Compound  Symmetry  System  Theory  Remark  Result
MnNiPdSe6  P312  -  rVV10  not the ground state  volume 20.4 Å3/atom
PdV  P4/mmm, No. 123  -  rMS-RPBEl  -  enthalpy of formation -0.28 eV atom⁻¹
Ge7S2Se2Te3  R-3m  -  PET-OMat-S (machine-learned potential)  -  volume 23.8 Å3/atom
CuLi4NF2  Immm, No. 71  -  PET-MAD-S 1.6 (machine-learned potential)  -  frequency of the lowest Γ-point optical mode (negative values denote imaginary frequencies) -153.0 cm^-1
Cs6B2S5O  Pm, No. 6  -  MACE-MPA-0 (machine-learned potential)  -  volume 49.1 Å3/atom
ordered Sr0.5Ca0.5Te3  P-4, No. 81  -  PET-OMat-S (machine-learned potential)  without LO-TO splitting  highest phonon wavenumber at q = 0 (without LO–TO splitting) 155 cm^-1
Mg2V2O7 (magnesium pyrovanadate)  C2/m, No. 12  -1.5% biaxial strain in the (100) plane  revM11  -  calculated bandgap 9.80 eV
MgCuP  F-43m  -  DFT-PBEsol  doubtful  electron band mass 0.10 m₀
ordered LaRu2Si0.5Ge1.5N  Amm2, No. 38  -  PET-OMat-S (machine-learned potential)  doubtful: the cell and its end members may not have kept one structure  energy relative to the composition-weighted average of LaRu2Si2N and LaRu2Ge2N in their I4/mmm forms 2.800 meV atom⁻¹
CdLaYAl  F-43m  on the lattice of MgLaYAl  DFT-r2SCAN  -  frequency of the lowest Γ-point optical mode (negative values denote imaginary frequencies) 101.0 cm^-1
NbRuSi  P-6m2  -  SCAN  -  enthalpy of formation -0.57 eV atom⁻¹
ordered Mg0.2Zn0.8S0.2Se0.8  I-4m2, No. 119  +2% uniaxial strain along [001]  SevenNet-l3i5 (machine-learned potential)  -  volume 23.7 Å3/atom